DFT results

formula  space group  system  theory  calculated largest gap near EF [eV]  calculated energy gap between occupied and unoccupied states [eV]  expt.
wurtzite CdSe  P6_3mc  -  revPBE+D3(BJ)  0.774  0.774  band gap 1.7 eV (300 K)
YGaSc4N6  P2/m  neutral Y-on-Sc antisite (site 1 of 2), 24-atom cell  DFT (PBE)  0.342  0.342  -
Ba2Hf7O16  R-3  -  HSE06@PBE  5.825  5.825  -
VBrCl  Cm  S substituting for Br, 1 in 12  PBE+D3(BJ)  0.998  0.082  -